DFT-PBEsol gives the orthorhombic Zr$_{2}$VCN$_{2}$(010) surface (Imm2) (6.7-Å-thick slab) a theoretical energy band gap of 0.00 eV. B3LYP gives monoclinic Sb$_{6}$STe$_{8}$ (Cm) a theoretical largest energy gap near the Fermi level of 1.077 eV and a theoretical energy gap between occupied and unoccupied states of 1.077 eV. MACE-MPA-0 (machine-learned potential) predicts that the (100) surface of PbSn4S5 (I4) (13.7 Å film) has a surface energy σ of 0.12 J/m^2. r2SCAN+SOC gives Ag-site Pd in tetragonal Y$_{4}$AgIn (P4/mmm) (1 out of 4) a substitutional energy of -1.05 eV. vdW-DF-cx gives Mo3ReS6Te2 (P1) a density of states within about 0.4 eV of the Fermi energy of 0.253 states/eV per atom. DFT-HSE06 predicts that the hexagonal La$_{3}$Pt$_{2}$NiSn$_{3}$(10$\bar{1}$0) surface (P$\bar{6}$2m) (19.7-Å-thick slab) has a density of states within about 0.2 eV of the Fermi energy of 0.331 states/eV per atom. DFT-r2SCAN predicts that the monoclinic lanthanum niobate(110) surface (4.9-Å-thick slab) has a conduction band minimum below the vacuum level of 2.34 eV. DFT-HSE06 predicts that Cs substituting for Rb (5-fold site) in Rb2SiS3 (C2/m) (1 in 12) has a theoretical largest energy gap near the Fermi level of 3.946 eV and a theoretical energy gap between occupied and unoccupied states of 3.946 eV. DFT-r2SCAN gives tetragonal ScIn (P4/mmm) a density of states within about 0.4 eV of the Fermi energy of 0.794 states/eV per atom. DFT-HSE06 predicts that the tetragonal Mg$_{2}$Cd$_{3}$Se$_{2}$Te$_{3}$(100) surface (I$\bar{4}$m2) (4.5-Å-thick slab) has an IP of 6.16 eV. HISS predicts that the rhombohedral SrHfP$_{2}$(11$\bar{2}$0) surface (R3m) (7.6-Å-thick slab) has a theoretical energy band gap of 1.08 eV. HISS predicts that the tetragonal Mo$_{3}$Cr(110) surface (P4/mmm) (4.3-Å-thick slab) has a WF of 4.60 eV.